Task: estimate the LAK result for the (001) KSbS2 surface (space group C2/c, no. 15) (8.8 Å slab).
Answer: CBM depth below vacuum 3.08 eV

Task: estimate the GGA-PBEsol result for the (100) BaZnOS surface (space group Cmcm, no. 63) (5.9 Å slab).
Answer: CBM depth below vacuum 2.62 eV

Task: estimate the GGA-PBE result for a neutral S vacancy (next to 1 Mo and 2 Re) in a sheet of NbMoReS6 (27-atom cell).
Answer: CBM depth below vacuum 5.22 eV

Q: What does PBE0 give for the (100) SrCaTi2O6 surface (space group I-42m, no. 121) (10.9 Å slab)?
A: The CBM depth below vacuum is 2.75 eV.

Task: estimate the rSCAN result for the (110) chalcopyrite CuGaSe2 surface (space group I-42d, no. 122) (10.1 Å slab).
Answer: CBM depth below vacuum 4.26 eV
In experiments on CuGaSe2 (I-42d), the electron affinity is 4 eV.

Q: What does PW91 give for the (010) HfZrO4 surface (space group P21/m, no. 11) (7.1 Å slab)?
A: The CBM depth below vacuum is 2.34 eV.

Task: estimate the GGA-PBE result for the (001) surface of NaBiO2 (space group C2/c) (4.8 Å film).
Answer: CBM depth below vacuum 2.38 eV

Q: What does GGA-PBE give for the (100) GeSi5 surface (space group Imm2, no. 44) (3.9-Å-thick slab passivated with hydrogen)?
A: The CBM depth below vacuum is 3.01 eV.

Task: estimate the HSE06@PBE result for the (10-10) surface of MgCd2Se3 (space group P63mc) (3.8 Å film).
Answer: CBM depth below vacuum 3.49 eV

Q: What does LDA give for the (010) PbGeSSe surface (space group Pmn21, no. 31) (11.5 Å slab)?
A: The CBM depth below vacuum is 3.25 eV.

Task: estimate the optB88-vdW result for the (001) surface of ZrGeO4 (space group I41/a) (5.3 Å film).
Answer: CBM depth below vacuum 4.06 eV

Task: estimate the HSE06@PBE result for the (110) GeSi3 surface (space group Pmma, no. 51) (6.9-Å-thick slab passivated with hydrogen).
Answer: CBM depth below vacuum 3.26 eV

Task: estimate the GGA-PBEsol result for the (11-20) MgZnO2 surface (space group R3m, no. 160) (9.7 Å slab).
Answer: CBM depth below vacuum 3.69 eV

Task: estimate the GGA-PBEsol result for the (010) surface of Nb2O5 (space group Pmmn) (19.3 Å film).
Answer: CBM depth below vacuum 4.59 eV
As measured, Nb2O5 (phase not stated) has an electron affinity of 4.25 eV.

Task: estimate the r2SCAN+D3(BJ) result for an ultrathin sheet of Sb2SeTe2 (space group R3m, no. 160) (1 ML) (remark: doubtful).
Answer: CBM depth below vacuum 4.03 eV

Q: What does optB88-vdW give for the (11-20) Zn5S4Se surface (space group R3m, no. 160) (3.8 Å slab)?
A: The CBM depth below vacuum is 3.45 eV.

Task: estimate the r2SCAN+D3(BJ) result for the (100) SiGeO4 surface (space group P21, no. 4) (4.4 Å slab).
Answer: CBM depth below vacuum 3.76 eV

Task: estimate the PBE0@PBE result for the (11-20) CuPt-ordered Ga2PAs surface (7.8 Å slab).
Answer: CBM depth below vacuum 3.49 eV

Q: What does rev-vdW-DF2 give for a sheet of WMoO6 (space group Amm2) (1 layer) (remark: doubtful)?
A: The CBM depth below vacuum is 8.18 eV.

Q: What does GGA-PBEsol give for the (010) SnSi3CGe3 surface (space group Cm, no. 8) (3.8 Å slab)?
A: The CBM depth below vacuum is 4.25 eV.

Q: What does RPBE give for the (11-20) Mg2CdZnS4 surface (space group P3m1, no. 156) (10.1 Å slab)?
A: The CBM depth below vacuum is 3.19 eV.

Task: estimate the LDA result for the (11-20) Al2AsP surface (space group P3m1, no. 156) (9.9 Å slab).
Answer: CBM depth below vacuum 4.03 eV

Task: estimate the HSE result for a sheet of Mg2BrCl3 (space group C2/m) (2 layers).
Answer: CBM depth below vacuum 1.98 eV

Q: What does GGA-PBEsol give for the (11-20) wurtzite InSb surface (9.2 Å slab)?
A: The CBM depth below vacuum is 3.79 eV.
As measured, InSb (zincblende, F-43m) has an electron affinity of 4.69 eV (300 K).